First-principles data

Ca2Fe3Al9 [C2/c] | DFT (r2SCAN) | saturation magnetic polarisation Js 0.098 T | spin polarization ratio at the Fermi level -1 %
Rh4Ni3 [Cm] | DFT (r2SCAN) | rigidity modulus 114 GPa | Young's modulus E 294 GPa | ν 0.29 | mass density 11.1 g/cm^3 | hydrostatic bulk modulus 231 GPa | AU 0.62
Co3MnY2 [P6_3/mmc] | DFT (r2SCAN) | local magnetic moment on Y -0.36 μB | local magnetic moment on Mn 3.44 μB | local magnetic moment on Co 1.77 μB
Zn7Au3Rh [Cmcm] | DFT (r2SCAN) | EFG Vzz (Rh) -9.41 ×10²¹ V/m² | asymmetry parameter of the electric field gradient at Rh 0.43
VNpKO6 [C2] | DFT (r2SCAN) | energy separation to the next valence band of the same spin 1.16 eV | energy separation between the spin-up and spin-down valence-band maxima 0.88 eV
Ga2Y5 [C2/c] | DFT (r2SCAN) | maximum ρλ over the transport axes 98.5 ×10⁻¹⁶ Ω m² | current spin polarisation P 80 %
RhPtSb [F-43m] | DFT (r2SCAN) | ε2^inter(0.5 eV) 30 | ε2^inter(0.75 eV) 32 | ε2^inter(1 eV) 26 | ε2^inter(1.25 eV) 24 | ε2^inter(1.5 eV) 24 | ε2^inter(2 eV) 11
NpNa4Sb3Te8 [R-3m] | r2SCAN+rVV10 | net spin moment 0.0 μB/atom
UGeI6 [C2/m] | r2SCAN+rVV10 | electron mass 18° off the a-axis 6.8 m₀ | electron effective mass me* along the b direction 13 m₀ | me* at 18° from the ab-plane normal 39 m₀
MgCr2O10P2 [P1] | r2SCAN+U | avg. Bader charge (Mg) 1.78 e | avg. Bader charge (Cr) 2.14 e | avg. Bader charge (P) 3.89 e | avg. Bader charge (O) -1.38 e
In2CoSc3 [P4/mmm] | DFT (r2SCAN) | formation energy per atom -0.5 eV per atom
Cr2GaBiS6 [P2_1/m] | DFT (r2SCAN) | electron effective mass me* along the b direction 1.5 m₀ | electron effective mass along a 6.3 m₀ | out-of-plane (⊥ ab) electron effective mass m* 25 m₀